DFT results

Q: What does DD-PBE0 on HSE06 geometries give for substitutional C on the O site next to substitutional F on the O site in ordered Hf0.5Zr0.5O2 (Pc) (polar orthorhombic phase, Hf and Zr in alternate (001) planes, charge -2, spin 1/2, on the O site with 1 Hf and 2 Zr at a mean 2.11 Å and the O site with 2 Hf and 2 Zr at a mean 2.19 Å, about C1 symmetry, nucleus: Zr with 7 O at 2.08 to 2.22 Å, 3.31 Å from the atom with the most spin) (remark: hardly checked against measurements for such a metal; the orbital term is left out, and may be large; the isotropic part lacks core polarization)?
A: The ⁹¹Zr anisotropic hyperfine coupling constant b (A∥ = a + 2b) is -4.29 MHz.

Q: What does DFT-HSE06 give for Cl on O's site next to interstitial O in monoclinic ZrO2 (P21/c) (charge -2, spin 1/2, on the O site with 3 Zr at a mean 2.09 Å, about C1 symmetry, nucleus: Zr with 7 O at 2.06 to 2.28 Å, 3.15 Å from the atom with the most spin) (remark: hardly checked against measurements for such a metal; the orbital term is left out, and may be large; the isotropic part lacks core polarization)?
A: The ⁹¹Zr anisotropic hyperfine coupling constant b (A∥ = a + 2b) is -5.74 MHz.